Simulation summary

1. a free-standing (010) film of 6 cation layers cut from polar orthorhombic (Pmn21) HfO2, indexed on a 3.4 × 5.1 × 3.8 Å cell, with 2 H2O taken up on each face per 26 Å² cell: r2SCAN+rVV10 (remark: not checked against measurements) surface stress along the 5.09 Å cell edge (tensile positive) 0.09 N/m, transverse surface stress (90° to the 5.09 Å cell axis, tensile > 0) -0.20 N/m, shear surface stress along the 5.09 Å cell edge (absolute value) 1.35 N/m